Computed values

According to r2SCAN meta-GGA, AlHgAg (space group P-3m1) has a ΔHf of 0.04 eV atom⁻¹.
According to r2SCANh, MgHfN2 (space group I41/amd) has a cell volume per atom of 11.1 Å³ per atom.
According to r2SCAN meta-GGA, the (001) surface of Fe2CoSn (space group Cmcm) has an electron work function of 4.50 eV.
At the r2SCAN meta-GGA level, Ru4PrCsSiAs3 (space group P4mm) shows a rigidity modulus of 45 GPa and a Young's modulus E of 112 GPa.
According to r2SCAN meta-GGA, MgZn7O8 (space group P3m1) has a cell volume per atom of 11.8 Å³ per atom.
At the r2SCAN meta-GGA level, Cu2SrBa (space group Pmmn) shows a K0 of 13 GPa.
According to r2SCAN meta-GGA, a (11-1)-oriented surface of TcNb7Cu2O20F (space group Cm) has a surface energy σ of 0.98 J m⁻².
According to HSE06 hybrid DFT, Nb7GaO12 (space group P-1) has a theoretical band gap Eg of 1.26 eV.